First-principles data

Calculations on an O atom (bonded to 1 Ga and 3 Zn; 3.75 Å from the defect) at an O vacancy holding one H (charge -1; as H on metal; the missing O was bonded to 1 In and 3 Zn; nearest metals In at 1.4 Å, Zn at 2.2 Å, Zn at 2.4 Å, Zn at 3.0 Å and In at 3.2 Å) in amorphous InGaZnO4 with LAK on r2SCAN geometries (remark: such values missed their lab check; a learned potential made the glass; metals trap two of the electrons, and in HSE06 such forms are almost never as stable as charge +1; includes a lasting rearrangement of the glass; the sign means little, as η is near 1) yield a ¹⁷O quadrupolar coupling constant C_Q of 3.40 MHz.